SCAN+rVV10 run on Cu3AsS4 [I-42m], Na substituting for As, 1 in 4 finished: DOS near E_F (about ±0.4 eV) = 0.488 states/eV per atom